DFT results

## FeCr<sub>3</sub>Mn<sub>2</sub>O<sub>8</sub> (R-3m), neutral Fe-on-Cr antisite (Fe<sub>Cr</sub>), 28-atom cell
r2SCAN results
average outward relaxation of the first-neighbor shell around the defect: 0.033 Å
largest host-atom relaxation distance: 0.035 Å